Computed values

Compound  Symmetry  System  Functional  Remark  Result
C2 Si1 Ti3  #194  Zn-on-C substitution  optB86b-vdW on r2SCAN geometries  not checked against measurements  dissolution energy of Zn with bulk Zn and diamond as reference states 4.83 eV
Co1 Si2  #225  K-on-Co substitution  r²SCAN  not checked against measurements  solution energy of K relative to bulk K and bulk Co 6.51 eV
single interstitial Hf atom in a-Si$_{3}$N$_{4}$  -  +4 charge state, Fermi level at the middle of the gap, averaged over supercells using the most stable site in each  r2SCAN+rVV10 on r2SCAN geometries  not checked against measurements; a learned potential made the glass; the guest binds to a flaw of the glass in some cells  solution energy referenced to bulk Hf 2.33 eV; solution energy relative to a free hafnium atom -4.35 eV
Si2 Ta1  #180  Sb-on-Si substitution, chemical potentials bounded by the elemental phases or spontaneous vacancy formation, competing compounds not considered  RPBE on r2SCAN geometries  not checked against measurements  solution energy of Sb under Ta-rich conditions, relative to bulk Sb 1.26 eV; solution energy of Sb under Si-rich conditions, relative to bulk Sb 1.93 eV
Al3 Nb1  #139  La-on-Nb substitution  optB86b-vdW on r2SCAN geometries  not checked against measurements  solution energy of La relative to bulk La and bulk Nb 2.68 eV
Si2 Ti1  #70  Os-on-Ti substitution  r²SCAN  not checked against measurements  solution energy of Os relative to bulk Os and bulk Ti 0.75 eV
Mo1 P1  #187  Re-on-Mo substitution  RPBE on r2SCAN geometries  not checked against measurements  solution energy of Re relative to bulk Re and bulk Mo 0.86 eV
single interstitial Y atom in a-Cu$_{50}$Zr$_{50}$  -  inserted into the largest voids, then relaxed, average over sites  RPBE on r2SCAN geometries  not checked against measurements; a learned potential made the glass  solution energy referenced to bulk Y 0.86 eV
Ti2AlN  P63/mmc  Os on Al's site  PBEsol on r2SCAN geometries  not checked against measurements  solution energy of Os relative to bulk Os and bulk Al 0.84 eV
LaAlO$_{3}$ in the amorphous state  -  one Kr atom, energetically preferred site in one glass model, centered 2.52 Å from the nearest atom of the unperturbed network, closest approach Kr–O at 2.76 Å  r2SCAN+rVV10  not checked against measurements; a learned potential made the glass  solution energy (relative to the free gas, negative if bound) 1.26 eV; ZPE correction to the solution energy 0.02 eV
AuAl2  Fm-3m  Ti on Al's site  PBEsol on r2SCAN geometries  not checked against measurements  solution energy of Ti relative to bulk Ti and bulk Al 0.58 eV
single interstitial Au atom in a-Hf$_{41}$Si$_{11}$N$_{48}$  -  inserted into the largest voids, then relaxed, average over sites  RPBE on r2SCAN geometries  not checked against measurements; a learned potential made the glass  solution energy referenced to bulk Au 0.08 eV